First-principles data

At the HSE06-D3(BJ)//r2SCAN+rVV10 level, the etch step (*Ge)2SiCl2 + HCl(g) → (*Ge)SiCl3 + *GeH (HCl breaking the Si-Ge back bond; once the site has reacted with 1 Cl2; Ge in place of two of the site's Si neighbours) on Si(100)-(2×1) passivated with one Cl per dimer atom (two per dimer) (1.18 nm² cell) (remark: not checked against measurements; includes the strain of a crowded layer) shows a reactant adsorption energy before reaction (negative means binding) of -0.18 eV, a ΔE from the separated reactants to the product of -0.03 eV and a best-site reaction energy, ΔE_r, with the separated reactants as the zero of energy of -0.94 eV. At the rev-vdW-DF2 level, SiHOH(a) → SiOH(a) + H(a) on the Ru(0001) facet (remark: this method missed its lab check; a bond is so stretched that an adsorbate may be little more than its pieces; no saddle was found on the path) shows a barrier along the proposed path, relative to the adsorbed reactant of 0.00 eV. At the r2SCAN+rVV10 level, tetragonal (P42/nmc) HfO2 with La on 12.5% of the cation sites and compensating vacancies on 3.12% of the O sites (stress-free, one quasi-random Hf28La4O62 cell) (remark: the tetragonal cell is distorted, and is tetragonal only on average; nearer to cubic than to tetragonal) shows an average Z*_Born(La) of 4.22 e, an average Z*_Born(Hf) of 5.21 e and an average Z*_Born(O) of -2.63 e. At the RPBE//rev-vdW-DF2 level, the reaction Co(Cp)* → Co(cyclo[CCHCHCHCH])* + H* on Si-terminated CoSi2(111) precovered with 2.0 Co(Cp) per nm² (1.49 nm² cell) (remark: only an estimate, as no saddle converged; the clean surface's cell may differ in width; it binds differently on the clean surface) shows a coverage-induced shift of the transition-state energy from its clean-surface value, both relative to the gas phase of 0.98 eV. According to r2SCAN+rVV10, Mo_6 cluster on the clean GaN(10-10) surface (lowest form found, unreacted with the surface) (remark: this method missed its lab check; a larger cell may hold a lower, longer shape; the flat form isn't level) has an average adatom–adatom binding energy per atom of the cluster, isolated-adatom reference (positive = attractive) of 1.48 eV, a ΔE for detaching one adatom to infinite separation on the surface of 2.08 eV, a formation energy per atom relative to the bulk metal of 1.89 eV and an energy released per atom on forming the adsorbed cluster from free gas-phase atoms (positive if exothermic) of 4.09 eV. At the rev-vdW-DF2//r2SCAN+rVV10 level, the reaction [S]* + Hf(NO3)4 → NO3* + [S]Hf(NO3)3* at a full inhibitor layer of butanethiol (bound by BuSH → C4H9* + S* + ½ H2; 2.7 per nm²), less one molecule per cell, on clean W(110) (1.48 nm² cell) (remark: not checked against measurements; other bonds change too) shows an energy of the adsorbed products relative to the separated reactants of -10.96 eV and a ΔE_r for non-interacting reactants going to non-interacting products of -3.55 eV. At the rev-vdW-DF2 level, SiBr3 adsorbed on Si-terminated t-MoSi2(112) shows a Bader charge on the adsorbate (net) of -0.30 e, an adsorption-induced work function shift Δφ for a surface area of 1.24 nm² per adsorbate of 0.41 eV and a highest harmonic vibrational frequency of the adsorbate of 431 1/cm. According to harmonic transition-state theory on RPBE//rev-vdW-DF2, the reaction star-C4* → CCC* + C* on Ru/Si-terminated CsCl-type RuSi(110) (star-C4: three bare carbon atoms around a fourth) has a log₁₀ of the forward rate constant k_f (s⁻¹) at 200 °C of 0.5, a log₁₀ of the forward rate constant k_f (s⁻¹) at 300 °C of 2.8, a log₁₀ of the forward rate constant k_f (s⁻¹) at 400 °C of 4.5 and a common logarithm of the rate constant of the back reaction in s⁻¹ per site, at 300 °C and unit coverages of 3.0. According to DFT (r2SCAN), an O atom (bonded to 2 In and 1 Zn; 3.13 Å from the defect) at an O vacancy holding one H (charge -1; as H on metal; the missing O was bonded to 2 In and 1 Zn; nearest metals In at 1.4 Å, In at 2.4 Å, Zn at 2.6 Å, Ga at 3.1 Å and In at 3.7 Å) in amorphous InGaZnO4 of low density (4.75 g/cm³) (remark: not checked against measurements; a learned potential made the glass; metals trap two of the electrons, and in HSE06 such forms are almost never as stable as charge +1; without the cell's charged background, about 0.2 eV higher per unit of positive charge; with the core hole its sign may differ) has an initial-state contribution to the O 1s binding energy shift from the average over O atoms in the defect-free film of -0.73 eV and an initial-state ΔBE(O 1s) vs. the same atom without the defect of -0.36 eV. At the PBE0-D3(BJ) level, gaseous SiH3N(C(CH3)(NCH3))(CH3) shows a smallest C-H internuclear separation of 1.090 Å, a length of the longest C-H bond of 1.10 Å, a smallest C-N internuclear separation of 1.280 Å, a length of the longest C-N bond of 1.44 Å, a C-C distance of 1.50 Å and a R(Si-N) of 1.76 Å. At the DFT (r2SCAN) level, an ordered alloy formed by replacing 1 out of every 8 Al atoms with Zn in aluminum nitride (AlN) (space group P6_3mc, No. 186) (wurtzite structure, neutral Al7ZnN8 cell of symmetry P3m1, in tension along [0001], other stresses relaxed) shows an ε_trans along [2-1-10] at ε_axial = +15% of -1.5 %, an ε_trans along [2-1-10] at ε_axial = +15.6% of -1.5 % and an ε_trans along [2-1-10] at ε_axial = +15.9% of -1.5 %. According to ωB97M-V//ωB97X-D3(BJ), gaseous WHF (name: fluorohydridotungsten) has a W(5d) character of the hole left by vertical ionisation of 85 %, a F(2p) character of the hole left by vertical ionisation of 10 %, a contribution from outside the free atoms' occupied shells to the orbital emptied by vertical ionisation of 5 % and a root-mean-square radius of the orbital emptied on vertical ionisation of 1.3 Å. At the PBEsol + transition-state theory with r2SCAN vibrations level, the Cu adatom on Al/Cu-terminated D513 Cu2Al3(11-20) (ideal cut) (remark: the same calculation in r2SCAN missed its lab check on pure metals' adatoms; this ideal face wouldn't be stable in equilibrium; the path runs obliquely to this direction) shows a log₁₀(D_⊥ / cm² s⁻¹) of the defect at 300 °C, perpendicular to [001] of -16.6. At the LAK + defect scattering theory level, the aluminum vacancy (VAl) in orthorhombic Al-Ni compound Al3Ni (space group Pnma, No. 62) (the 8d Al site) (remark: not checked against measurements) shows a Δρ_0,avg/c in the dilute limit of 21.3 μΩ cm per at.%. At the transition-state theory with Eckart tunneling on ωB97M-V//ωB97X-D3(BJ) level, the exchange reaction TaI5(g) + AlH3(g) → TaHI4(g) + AlH2I(g) (remark: not checked against measurements; in ωB97M-V at 300 °C it's limited by collisions, so only an upper bound; overstated, as the saddle lies below the reactants) shows a log10 of the reaction efficiency k/k_coll at 100 °C in the high-pressure limit of 0.0, a log10 of the reaction efficiency k/k_coll at 200 °C in the high-pressure limit of 0.0, a log10 of the reaction efficiency k/k_coll at 300 °C in the high-pressure limit of 0.0 and a log10 of the reaction efficiency k/k_coll at 400 °C in the high-pressure limit of 0.0. According to DFT (r2SCAN), N_O in an amorphous-Al2O3 stack between TaN(001) electrodes carrying 4.8×10¹⁴ additional O per cm² (8.8 Å from the electrode's outer plane at interface 1, in the amorphous Al2O3, at a site bonded to 3 Al, 8.0×10¹³ per cm²) (remark: one site in one model) has a charge state of the defect when the electrode sets the Fermi level of -1 e, a number of electrons the electrode gains from the defect, from Bader analysis of -0.38, a net Bader charge of the N atom of -2.43 e and a closest-neighbor bond length of the N atom, to Al of 1.76 Å.